When Ta2MoHg in Fm-3m is calculated with DFT (PBEsol), the density is 15.68 g/cm^3, the mean NN distance is 2.829 Å, the a is 6.534 Å and the mean distance between the mercury site and the 8 closest atoms is 2.829 Å.